{"compound": "amorphous SiO₂ with 4.1 OH groups/nm²", "system": "C atom (in C4H11O3Si; bonded to 3 H and C; one of 2 alike) of the adsorbed product of the step O-Si(OEt)3* + H2O → O-Si(OH)(OEt)2* + EtOH (earlier: Si(OEt)4 binds at O-H and loses OEt as EtOH), 0.69 nm⁻² coverage", "method": "HSE06 ΔSCF on r2SCAN+rVV10 geometries", "remark": "not checked against measurements; one small patch, and a learned potential made the glass; the surface is metastable, as it has a lower form; the product may have lower forms", "core-level C 1s binding-energy shift (relative to C bonded to 3 H and C in gaseous Si(OEt)4) [eV]": 0.08}